Calculated properties

TaNbCo3Cu (#160), +1.5% biaxial strain in the (0001) plane by DFT-r2SCAN => D(E) averaged from about 0.2 eV below to about 0.2 eV above E_F 1.030 states/eV per atom, ΔE vs. the undeformed cell 7.634 meV atom⁻¹, average of the two in-plane principal stresses (tension taken as positive) 6.349 GPa
Pd5AlGe (#123) by vdW-DF3-opt2 => D(E) averaged from about 0.2 eV below to about 0.2 eV above E_F 0.331 states/eV per atom
TiTaW2Mo4 (#123) by HISS => D(E) averaged from about 0.2 eV below to about 0.2 eV above E_F 0.516 states/eV per atom
Hf4CB3 (Pm-3m) by DFT-PBEsol => D(E) averaged from about 0.2 eV below to about 0.2 eV above E_F 0.412 states/eV per atom, shear modulus (VRH average) 116.6 GPa, E_VRH 291.5 GPa, stiffness matrix element C11 436.9 GPa, stiffness matrix element C12 72.67 GPa, stiffness matrix element C44 85.87 GPa